| Crystal | Space group | Functional | Debye temperature from elastic wave velocities [K] | measured |
|---|---|---|---|---|
| SiO2 | C222_1, No. 20 | r2SCAN | 463.1 | SiO2 (α-quartz, P3121): Debye temperature = 570 K (298 K, from elastic constants) |